Task: estimate the r2SCAN result for NaCa2YO4 (space group I41/amd).
Answer: ρ 3.88 g/cm^3, E_compound − E_competing phases 9 meV atom⁻¹ and cohesive energy 5.72 eV/atom

Q: What does r2SCAN give for KZnSiO2(BO3) (space group I-4, no. 82) (non-spin-polarized)?
A: The ρ is 2.67 g/cm^3 and the cohesive energy is 5.40 eV/atom.

Q: What does r2SCAN give for ScRu3Be2Al6 (space group P6/mmm, no. 191)?
A: The ρ is 5.25 g/cm^3, the E_compound − E_competing phases is 125 meV atom⁻¹, the cohesive energy is 4.88 eV/atom and the electronic DOS g(EF) is 0.24 per eV per atom.

Task: estimate the r2SCAN result for Ca3GdAgPd11O16 (space group Cm, no. 8).
Answer: ρ 7.70 g/cm^3, E_compound − E_competing phases 28 meV atom⁻¹ and cohesive energy 4.60 eV/atom

Q: What does r2SCAN give for NiZn10Si9P20 (space group I-4, no. 82)?
A: The ρ is 3.49 g/cm^3, the E_compound − E_competing phases is 48 meV atom⁻¹, the cohesive energy is 3.58 eV/atom and the electronic DOS g(EF) is 0.13 per eV per atom.

Task: estimate the r2SCAN result for Mn2Ti7N9 (space group Fm-3m, no. 225).
Answer: ρ 5.50 g/cm^3, E_compound − E_competing phases 32 meV atom⁻¹, cohesive energy 6.19 eV/atom and electronic DOS g(EF) 0.40 per eV per atom

Task: estimate the r2SCAN result for Zn7Ge(SH)8Cl8 (space group P1, no. 1).
Answer: ρ 2.65 g/cm^3, E_compound − E_competing phases 22 meV atom⁻¹ and cohesive energy 2.86 eV/atom

Q: What does r2SCAN give for cubic perovskite CsHgF3 (space group Pm-3m, no. 221)?
A: The ρ is 6.72 g/cm^3, the E_compound − E_competing phases is -15 meV atom⁻¹ and the cohesive energy is 2.96 eV/atom.